Ca2PtNiO6 (R-3) was studied in MACE-MPA-0 (machine-learned potential), where its average volume per atom equals 11.9 Å³ per atom. Sc₂Mg₂O₅ (P6₃/mmc) was studied in HSE06 hybrid DFT, where its calculated minimum direct band gap equals 5.214 eV. Within SOGGA, CaS₂C₂O₆F₆ (R-3) (remark: doubtful) is found to have a hole conductivity effective mass (directional harmonic mean) of 5.261 mₑ. Al₂CoGe₂ (C2/m) (in the CoAl₂Si₂ lattice) was studied in DFT (PBEsol), where its near-Fermi-level density of states (DOS, window half-width ≈ 0.2 eV) equals 0.269 states/eV per atom. Within HSE06 hybrid DFT, HgCoC4N4Se4 (I-4) is found to have a CBM effective mass of 4.46 mₑ. Cd2SeTe (R3m) was studied in Stillinger-Weber (force field), where its incompressibility equals 47 GPa. AlInV₄C₂ (P-6m2) was studied in DFT (PBEsol), where its near-Fermi-level density of states (DOS, window half-width ≈ 0.2 eV) equals 0.595 states/eV per atom. NiAgPt₂Si₄ (Pm) was studied in MACE-MPA-0 (machine-learned potential), where its G_Hill equals 43.91 GPa, its aggregate Young's modulus Y (VRH) equals 119.5 GPa, its ν_VRH equals 0.361, its aggregate compressional wave velocity VP equals 4.639 km/s, its aggregate shear-wave velocity VS equals 2.165 km/s and its Debye temperature derived from elastic moduli equals 295.4 K. CaSr₃O₄ (Cmmm) was studied in HSE06 hybrid DFT, where its calculated VBM–CBM gap equals 4.80 eV. Li₃SeH (Pm-3m) ((111) biaxial strain, ε = +0.5%) was studied in DFT-LDA, where its average volume per atom equals 11.4 Å³ per atom. Ir₄V₂Ti₂ScY (C222) ((001) biaxial strain, ε = -1.5%) was studied in DFT (PBEsol), where its average volume per atom equals 17.6 Å³ per atom. Within PET-OMat-S (machine-learned potential), Hf4NbCrN6 (Amm2) is found to have an average volume per atom of 11.3 Å³ per atom.